compound & space group & case & theory & remark & result \\
\hline
half-Heusler DyPdBi & - & - & PBEsol & - & spin polarisation near the Fermi level -88.99 % \\
NiAgCu4 & P-3m1 & (10-10) surface, 6.7 Å film & r²SCAN & - & spin polarisation near the Fermi level -22.73 %; largest spin moment on one atom 0.635 μB \\
TaCrGaC & P-3m1 & Si substituting for C (next to 6 Cr), 1 in 8 & r²SCAN & - & spin polarisation near the Fermi level 34.48 %; net spin moment of the cell 16.13 μB; largest spin moment on one atom 2.538 μB \\
La$_2$Rh$_2$Bi & - & (100) thin film, approximately 8 Å thick, indexed in the ordered unit cell, with Ce on the outermost La sites & PBEsol & - & spin polarisation near the Fermi level 79.59 %; largest spin moment on one atom 0.606 μB \\
VO & - & (11$\bar{2}$0) thin film, ~9 Å thick & r²SCAN & doubtful & spin polarisation near the Fermi level 99.99 %; largest spin moment on one atom 2.698 μB \\
Heusler MnCo$_2$Ge & - & Ga substitutional on Mn (GaMn), 1 out of 8 & optB86b-vdW & doubtful: the average over energy may be far from the value at the Fermi level itself, and can even change the other way & spin polarisation near the Fermi level 51.67 % \\
PdAl$_2$ & Fm$\bar{3}$m & Mn substitutional on Pd (MnPd), 1 out of 16 & r²SCAN & - & spin polarisation near the Fermi level -5.97 %; largest spin moment on one atom 3.352 μB \\
Sr2IrO3 & - & (100) film, about 7 Å thick (on the ordered crystal's own axes), with Cu for the outermost Ir & r²SCAN & doubtful & spin polarisation near the Fermi level -9.69 %; largest spin moment on one atom 0.274 μB \\